SnGeSSe (P2_1/m) was studied in HSE06@PBE, where its calculated band gap equals 1.26 eV. Within SevenNet-0 (machine-learned potential), Co8Mn3AlGa4 (Pm-3m) is found to have a bulk modulus of 189 GPa.